LaNiO3/t-KNbO3 (P4mm)/LaNiO3 (001) junction with LaO-terminated electrodes at zero bias (short circuit), 17-cation-layer film, NbO2 termination, LaNiO3 (cubic perovskite) strained to the film lattice, abrupt monodomain model | RPBE on r²SCAN+rVV10 geometries (remark: not checked against measurements; sensitive to the k-mesh; carriers spilled into the film in r2SCAN+rVV10, so barriers and fields reflect a pinned band edge, not the interface; rough, as the potential in the film isn't linear) | out-of-plane E-field in the film (negative if depolarizing) -0.1 MV/cm
a shorted capacitor of polar (Pca21) Hf0.5Zr0.5O2 (001) between TaN(110) electrodes, 8 cation planes thick, ordered alloy, rock-salt TaN strained to fit the film, abrupt single-domain model, polarization counted from cubic fluorite | r²SCAN+rVV10 (remark: not checked against measurements) | out-of-plane E-field in the film (negative if depolarizing) -3.8 MV/cm
capacitor at V = 0 (film: wurtzite AlN (0001), both electrodes: TiN (111) with Ti termination), single-domain film of 8 cation layers, sharp interfaces, rocksalt TiN electrodes strained to the film lattice | RPBE on r²SCAN+rVV10 geometries (remark: not checked against measurements; sensitive to spin) | out-of-plane E-field in the film (negative if depolarizing) 1.8 MV/cm
shorted MIM structure with ruthenium-terminated RuAl(001) plates and a (001)-oriented P4mm PbTiO3 insulator, abrupt interfaces, CsCl-type RuAl strained to match a single-domain, TiO2-terminated film of 17 cation planes | PBEsol on r²SCAN+rVV10 geometries (remark: not checked against measurements; the electrode is strained by up to 8.0%; carriers spilled into the film in r2SCAN+rVV10, so barriers and fields reflect a pinned band edge, not the interface) | out-of-plane E-field in the film (negative if depolarizing) -2.3 MV/cm
a shorted capacitor of wurtzite AlN (0001) between Ir(001) electrodes, 8 cation planes thick, fcc Ir strained to fit the film, abrupt single-domain model | RPBE on r²SCAN+rVV10 geometries (remark: not checked against measurements) | out-of-plane E-field in the film (negative if depolarizing) 2.9 MV/cm
SrRuO3/t-KNbO3 (P4mm)/SrRuO3 (001) junction with RuO2-terminated electrodes at zero bias (short circuit), 17-cation-layer film, KO termination, SrRuO3 (cubic perovskite) strained to the film lattice, abrupt monodomain model | TASK on r²SCAN+rVV10 geometries (remark: not checked against measurements; sensitive to spin) | out-of-plane E-field in the film (negative if depolarizing) -3.0 MV/cm
zero-bias MIM junction of FE Hf0.5Zr0.5O2(001) (Pca2_1) with Mo(110) on both sides, t = 8 cation layers, ordered alloy, bcc Mo strained to film, monodomain, abrupt interfaces, P = 0 for cubic fluorite, +1/6 O per outermost cation at top interface, P down (away from top) | PBEsol on r²SCAN+rVV10 geometries (remark: not checked against measurements) | out-of-plane E-field in the film (negative if depolarizing) 0.4 MV/cm
SrVO3/t-PbZr0.5Ti0.5O3 (P4mm)/SrVO3 (001) junction with VO2-terminated electrodes at zero bias (short circuit), 17 cation planes thick, ending in PbO, ordered alloy, cubic perovskite SrVO3 strained to fit the film, abrupt single-domain model | PBEsol on r²SCAN+rVV10 geometries (remark: not checked against measurements; sensitive to spin; a band edge is near the Fermi level in r2SCAN+rVV10, so carriers may spill into the film) | out-of-plane E-field in the film (negative if depolarizing) -3.2 MV/cm
a shorted capacitor of wurtzite GaN (0001) between Nb-ended NbN(111) electrodes, 8 cation planes thick, rock-salt NbN strained to fit the film, single domain | r²SCAN+rVV10 (remark: not checked against measurements; an interface reacted; a band edge is near the Fermi level in r2SCAN+rVV10, so carriers may spill into the film) | out-of-plane E-field in the film (negative if depolarizing) -2.6 MV/cm
Pca2_1 HfO2(111) ferroelectric capacitor with Rh(111) electrodes under short-circuit boundary conditions, 6-cation-layer monodomain film, abrupt interfaces, face-centered cubic rhodium strained to match, cubic fluorite as the polarization reference | RPBE on r²SCAN+rVV10 geometries (remark: not checked against measurements) | out-of-plane E-field in the film (negative if depolarizing) 0.6 MV/cm
capacitor at V = 0 (film: wurtzite ZnO (0001), both electrodes: NbN (111) with Nb termination), t = 8 cation layers, B1 NbN strain-matched to the film, single-domain state | r²SCAN+rVV10 (remark: not checked against measurements; an interface reacted; carriers spilled into the film in r2SCAN+rVV10, so barriers and fields reflect a pinned band edge, not the interface) | out-of-plane E-field in the film (negative if depolarizing) 5.7 MV/cm
short-circuited NiSi2(001)/HfO2(001)/NiSi2(001) capacitor with a ferroelectric Pca2_1 film and Ni-terminated electrodes, film thickness 8 cation planes, fluorite-structured NiSi2 strained in-plane to match the film, atomically sharp interfaces, single-domain state, P measured from cubic fluorite | PBEsol on r²SCAN+rVV10 geometries (remark: not checked against measurements; the electrode is strained by up to 6.7%) | out-of-plane E-field in the film (negative if depolarizing) 0.7 MV/cm
Mo(110)/P21/c-HfO2(001)/Mo(110) heterostructure in short circuit, 8 cation planes thick, clamped to the polar phase's lattice, twofold axis a along the polar phase's long axis, bcc Mo strained to fit the film, abrupt single-domain model | r²SCAN+rVV10 (remark: not checked against measurements) | out-of-plane electric field strength in the film 0.0 MV/cm
(0001) slab of AlN in the wurtzite structure between the SrO faces of shorted SrRuO3(001) electrodes, film thickness 8 cation planes, cubic perovskite SrRuO3 electrodes strained to the film, sharp interfaces, single domain | LDA on r²SCAN+rVV10 geometries (remark: not checked against measurements; an electrode reconstructed; carriers spilled into the film in r2SCAN+rVV10, so barriers and fields reflect a pinned band edge, not the interface) | out-of-plane E-field in the film (negative if depolarizing) -26.5 MV/cm
capacitor at V = 0 (film: wurtzite Al0.67Sc0.33N (0001), both electrodes: IrAl (001) with Ir termination), 8 cation layers, cation-ordered alloy with the minority species in zigzag chains, CsCl-structured IrAl strained into lattice match with the film, sharp-interface monodomain model | RPBE on r²SCAN+rVV10 geometries (remark: not checked against measurements; the electrode is strained by up to 5.7%) | out-of-plane E-field in the film (negative if depolarizing) -2.4 MV/cm
short-circuited Al(001)/KNbO3(001)/Al(001) capacitor with a tetragonal P4mm film, 17 cation planes thick, ending in KO, fcc Al strained to fit the film, abrupt single-domain model | RPBE on r²SCAN+rVV10 geometries (remark: not checked against measurements; an electrode reconstructed; sensitive to the k-mesh; carriers spilled into the film in r2SCAN+rVV10, so barriers and fields reflect a pinned band edge, not the interface) | out-of-plane E-field in the film (negative if depolarizing) -0.8 MV/cm